compound, space group, method, minimum nearest-neighbour distance [angstrom]
Ti3CuAl2, P2/m, r2SCAN, 2.719